Computed values

LAK + Landauer transport predicts that the C-decorated Σ3(111)/[1-10] coherent twin GB in fcc-Ir (interstitial solute, N/A = 3.12 nm⁻²) (remark: the same calculation in r2SCAN missed its lab check on pure metals' clean boundaries; the solute hardly binds there; the solute's site lies off the boundary plane; may not be converged) has an added area-specific resistance vs. the undoped boundary of 0.0977 fΩ m², a RA product of 0.197 fΩ m², a mean electron reflectance of 26.8 % and an area-normalized Landauer conductance of 1.361 ×10¹⁵ S/m².